Calculated properties

Compound & System & Theory & Remark & Result \\
\hline
fcc Cu Σ5(001) twist GB with H solute & GB solute coverage = 1.56 atoms nm⁻² & r2SCAN meta-GGA & this method missed its lab check & segregation energy from its most stable site in bulk Cu (negative if bound) (most stable site) -0.13 eV \\
polar orthorhombic (Pca21) HfO2 with Ce on 3.12% of the cation sites & stress-free, one quasi-random Hf31CeO64 cell & r²SCAN+rVV10 & - & mean static permittivity (at fixed strain) 21.5; static permittivity along the long axis a (at fixed strain) 19.2; static permittivity along b (at fixed strain) 23.3; static permittivity along the polar axis c (at fixed strain) 22.1 \\